PBE gives the (110) facet of ZB gallium(III) arsenide (film 10.2 angstroms in thickness) a mean distance to the nearest neighbour of 2.482 Å, a distance between the film's outermost nuclei of 8.627 Å and a shortest distance between two atoms of 2.463 Å.
PBE+D3(BJ) predicts that the neutral selenium vacancy (site 1 of 3) in trigonal Nb2W2S5Se3 [No. 156] (36-atom host supercell) (remark: doubtful) has a density of states within about 0.4 eV of the Fermi level of 0.335 states/eV per atom.
EAM (force field) gives rhombohedral Fe3Co2 [No. 166] a volume of 11.4 Å³ per atom.
MACE-MPA-0+D3(BJ) (machine-learned potential) gives β-yttrium pyrosilicate [No. 12] a formation energy of -3.46 eV per atom.